DFT results

HSE06 hybrid DFT run on Na4ZnMgSi2Se8 [Amm2, no. 38] (remark: doubtful: it includes the strain energy of another functional's geometry) finished: ΔH_mix relative to MgNa2SiSe4 (I-42m) and ZnNa2SiSe4 (I-42m) = 1.338 meV per atom